Within rMS-RPBEl, YScSeS (Cm) (remark: doubtful: it includes the strain energy of another functional's geometry) is found to have a ΔE_mix vs. R3m Sc2SeS and R3m Y2SeS of 13.89 meV atom⁻¹. Y2ScInN4 (Pmm2) was studied in PBEsol, where its atomic volume equals 13.1 A^3/atom.